Computed values

the reaction AlH3(N(CH3)3)* → AlH2(N(CH3)3)* + H* on Al-terminated RuAl(100) precovered with 5.6 Cl per nm², 1.07 nm² cell
functional: rev-vdW-DF2
remark: the search may have missed a lower arrangement of the layer
Al-H separation at the saddle point for the dissociating bond: 2.51 angstrom
imaginary frequency of the transition state (magnitude, rigid slab): 614 1/cm
net Bader charge of the adsorbate at the transition state: 0.03 e
E_ZPE(TS) − E_ZPE(IS): 0.00 eV